interstitial H in amorphous In-Zn oxide (In:Zn = 1:5), 150-atom sample no. 2 by HSE06 (relaxed in HSE06) + transition-state theory with r2SCAN prefactors (remark: a learned potential made the glass; the activation energy is too high, to judge by measurements) -> activation energy E<sub>a</sub> for diffusion of the defect with charge +1 between 100 and 400 °C 1.24 eV, log10 of the Arrhenius prefactor of the diffusivity in cm²/s for charge +1 between 100 and 400 °C -1.4